Computed values

Compound  Space group  Theory  Result
Ge7C  P-43m  DFT-r2SCAN  density of states N(E) averaged over approximately E_F ± 0.2 eV 0.076 states/eV per atom
K3Sb2Cl9  P321  optB88-vdW  hole effective mass m_h* harmonically averaged over directions 0.865 mₑ